Simulation summary

With HISS+SOC, we obtain for Ag3Sb (Pmmn) (+2.25% biaxial strain in the (010) plane) a density of electronic states g(E) within roughly 0.2 eV on either side of the Fermi level of 0.113 states/eV per atom, a strain-induced change in total energy of 6.058 meV/atom and a mean biaxial stress (tension positive) of 2.182 GPa.
Calculations on Ti2Pt2SiGe (P-4m2) with PET-OMAD-S (machine-learned potential) yield a polycrystalline shear wave velocity of 2.580 km s⁻¹ and an elastic Debye temperature θD of 335.3 K.
With PET-OMat-S (machine-learned potential), we obtain for ScZrTi2P2 (I4mm) a volume of 16.5 Å^3/atom.
With GGA-PBEsol, we obtain for β-lead dioxide (-1.2% biaxial strain in the (100) plane) a calculated Eg^dir of 0.317 eV.
With r²SCAN, we obtain for ScTiMn4 (F-43m) (remark: doubtful) a net magnetic moment μ of 1.73 μ_B/atom.
With r²SCAN+D3(BJ), we obtain for Ge2Sn3S4Se6 (P3m1) (remark: doubtful: the gap is so narrow that the bands may be inverted) a harmonic mean of the directional hole effective masses of 0.527 mₑ.
Calculations on SrPt3Si2 (P6/mmm) with vdW-DF2 yield a wavenumber of the lowest-lying optical phonon at the Brillouin zone centre (negative if imaginary) of -71.47 cm⁻¹.
Calculations on GaBP2 (P3m1) with SCAN yield a volume of 15.7 Å^3/atom.
With GGA-PBEsol, we obtain for SrMg2PtGe (I4mm) a single-crystal elastic constant C33 of 104.5 GPa, a single-crystal elastic constant C44 of 26.24 GPa, a free-carrier plasma energy averaged over all directions of 4.581 eV, an intraband plasma frequency ωp (E ∥ ab) of 3.571 eV, a Drude plasma energy ħω_p along the c axis of 6.120 eV and a ρ0λ averaged over transport directions of 16.28 10⁻¹⁶ Ω m².
Calculations on Ti4MgC2P (P-6m2) with BLYP yield a formation energy from the elements of -0.76 eV per atom.
With HSE, we obtain for cubic barium zirconate a highest zone-center phonon frequency of the computed cell of 811.8 cm⁻¹.
Calculations on RhTaO4 (Cmmm) with GGA-PBEsol yield a volumetric mass density of 8.732 g/cc, a mean nearest-neighbour (NN) spacing of 1.988 angstrom, a lattice parameter a of 6.494 angstrom, a unit-cell parameter b of 6.573 angstrom, a c of 3.099 angstrom and a ⟨dNN⟩ (Ta site, 6-fold coordination) of 1.993 angstrom.
Calculations on SnSeS4 (P2/m) with r²SCAN+rVV10+SOC yield a calculated Eg^dir of 1.628 eV.
With r²SCAN, we obtain for Ra3SrS4 (Cmmm) (remark: doubtful) a conduction-band effective mass of 0.46 mₑ.
With mBEEF, we obtain for V2RhC (R-3m) a calculated band gap of 0.00 eV.
Calculations on Rb2CuBi (Cmcm) with TASK yield a calculated band gap of 2.06 eV.